First-principles data

When a Si dopant on a B site in cubic BAs (global-minimum configuration found for each charge state) is calculated with DFT (r2SCAN) (remark: not checked against measurements), the principal value of the isotropic elastic dipole tensor, P, for q = +1 and E$_{F}$ = E$_{VBM}$ (positive = expansive) is 12.5 eV. We ran DFT (PBEsol) on a vanadium dopant on a Ta site in rock-salt TaC (Fm-3m) (remark: not checked against measurements) and found that its triply degenerate eigenvalue of the elastic dipole tensor (> 0 for dilatation of the crystal) is -7.4 eV. We ran hybrid DFT (HSE06) on the Mn interstitial in c-Si (global-minimum configuration found for each charge state) and found that its principal value of the isotropic elastic dipole tensor, P, for q = +2 and E$_{F}$ = E$_{VBM}$ (positive = expansive) is 6.7 eV. We ran hybrid DFT (HSE06) on interstitial Cu in 3C-SiC (F-43m) (in the lowest form on its migration path) (remark: not checked against measurements) and found that its principal value of the isotropic elastic dipole tensor, P, for q = +1 and E$_{F}$ = E$_{VBM}$ (positive = expansive) is 14.6 eV. When Rh at a substitutional site in Co (Fm-3m) is calculated with RPBE (remark: this method missed its lab check), the triply degenerate eigenvalue of the elastic dipole tensor (> 0 for dilatation of the crystal) is 5.0 eV. We ran DFT (PBEsol) on a W dopant on a Sc site in L12 Al$_{3}$Sc (remark: not checked against measurements) and found that its triply degenerate eigenvalue of the elastic dipole tensor (> 0 for dilatation of the crystal) is -5.7 eV. We ran DFT (r2SCAN) on Y on Rh's site in Rh (Fm-3m) (remark: the same calculation in PBEsol missed its lab check) and found that its triply degenerate eigenvalue of the elastic dipole tensor (> 0 for dilatation of the crystal) is 16.8 eV. We ran RPBE on a Ga dopant on a Si site in NiSi$_{2}$ (Fm-3m) (remark: not checked against measurements) and found that its triply degenerate eigenvalue of the elastic dipole tensor (> 0 for dilatation of the crystal) is 1.4 eV. We ran DFT (PBEsol) on Re on Ru's site in B2 RuAl (Pm-3m) (remark: not checked against measurements) and found that its triply degenerate eigenvalue of the elastic dipole tensor (> 0 for dilatation of the crystal) is 2.4 eV. We ran DFT (PBEsol) on Mn at a substitutional site in fcc Au (remark: this method missed its lab check) and found that its triply degenerate eigenvalue of the elastic dipole tensor (> 0 for dilatation of the crystal) is -2.5 eV. We ran DFT (PBEsol) on a W dopant on a Ti site in cubic TiC (remark: not checked against measurements) and found that its triply degenerate eigenvalue of the elastic dipole tensor (> 0 for dilatation of the crystal) is 0.2 eV. When a N dopant on a Si site in zinc-blende Si$_{0.5}$Ge$_{0.5}$ (F-43m) (atomically ordered alloy, global-minimum geometry for each charge state q) is calculated with hybrid DFT (HSE06) (remark: not checked against measurements), the principal value of the isotropic elastic dipole tensor, P, for q = +1 and E$_{F}$ = E$_{VBM}$ (positive = expansive) is -11.5 eV. We ran DFT (r2SCAN) on Hf at a substitutional site in Ge-I (global-minimum configuration found for each charge state) and found that its principal value of the isotropic elastic dipole tensor, P, for q = 0 (positive = expansive) is 6.7 eV. We ran DFT (r2SCAN) on Sn at a substitutional site in bcc Mo (remark: the same calculation in PBEsol missed its lab check) and found that its triply degenerate eigenvalue of the elastic dipole tensor (> 0 for dilatation of the crystal) is 6.6 eV. We ran DFT (PBEsol) on Hf on Ag's site in Ag (Fm-3m) (remark: this method missed its lab check) and found that its triply degenerate eigenvalue of the elastic dipole tensor (> 0 for dilatation of the crystal) is 3.0 eV. When W at a substitutional site in fcc Ir (Fm-3m) is calculated with RPBE (remark: the same calculation in PBEsol missed its lab check), the triply degenerate eigenvalue of the elastic dipole tensor (> 0 for dilatation of the crystal) is 2.8 eV. When a C dopant on an As site in cubic AlAs (global-minimum configuration found for each charge state) is calculated with DD-r2SCAN (remark: not checked against measurements), the principal value of the isotropic elastic dipole tensor, P, for q = -1 and E$_{F}$ = E$_{VBM}$ (positive = expansive) is -13.8 eV. We ran DFT (r2SCAN) on antisite B on the N sublattice in zinc-blende BN (global-minimum configuration found for each charge state) (remark: not checked against measurements) and found that its principal value of the isotropic elastic dipole tensor, P, for q = -2 and E$_{F}$ = E$_{VBM}$ (positive = expansive) is 14.0 eV. When Hf on Mg's site in MgO (Fm-3m) (in its lowest form at each charge) is calculated with DD-r2SCAN (remark: not checked against measurements), the principal value of the isotropic elastic dipole tensor, P, for q = +2 and E$_{F}$ = E$_{VBM}$ (positive = expansive) is 11.0 eV. We ran DFT (r2SCAN) on a P dopant on a Co site in fluorite-type CoSi$_{2}$ (remark: not checked against measurements) and found that its triply degenerate eigenvalue of the elastic dipole tensor (> 0 for dilatation of the crystal) is 8.0 eV. We ran RPBE on a Mg dopant on an Al site in B2 NiAl (Pm-3m) (remark: not checked against measurements) and found that its triply degenerate eigenvalue of the elastic dipole tensor (> 0 for dilatation of the crystal) is 3.5 eV. When Mn on Ni's site in Ni (Fm-3m) is calculated with DFT (PBEsol) (remark: the same calculation in RPBE missed its lab check), the triply degenerate eigenvalue of the elastic dipole tensor (> 0 for dilatation of the crystal) is 2.3 eV. We ran RPBE on a Cr dopant on a Ti site in osbornite (TiN) (remark: not checked against measurements) and found that its triply degenerate eigenvalue of the elastic dipole tensor (> 0 for dilatation of the crystal) is -2.3 eV. We ran hybrid DFT (HSE06) on the Cu interstitial in alpha-CaF$_{2}$ (in the most stable geometry along its diffusion pathway) (remark: not checked against measurements) and found that its principal value of the isotropic elastic dipole tensor, P, for q = +1 and E$_{F}$ = E$_{VBM}$ (positive = expansive) is 4.5 eV.